An O atom (neighbours Ga at 1.86 Å (which has 4 O), Ga at 1.87 Å (4 O), In at 2.17 Å (5 O); 2.55 Å from the defect) at an O vacancy (charge +2; the missing O was bonded to 3 In and 1 Ga; nearest metals In at 2.0 Å, In at 2.2 Å, Ga at 2.4 Å, In at 2.8 Å and Zn at 3.6 Å) in a-InGaZnO4 (low density, 4.75 g/cc) (broadened by 1 eV, energy scale aligned to the experimental peak of ZnO) was studied in LAK with a full core hole on r2SCAN geometries (remark: such values missed their lab check; a learned potential made the glass; includes a lasting rearrangement of the glass), where its O K-edge onset energy (σ = 0.25 Mb) equals 532.36 eV, its O K-edge absorption centroid position in the 528–548 eV window equals 538.58 eV, its energy of the 1st of 3 peaks in the oxygen K-edge X-ray absorption spectrum equals 534.1 eV, its O K-edge NEXAFS peak energy (2nd peak out of 3) equals 536.3 eV and its oxygen K-edge NEXAFS peak position (3rd peak out of 3) equals 543.9 eV.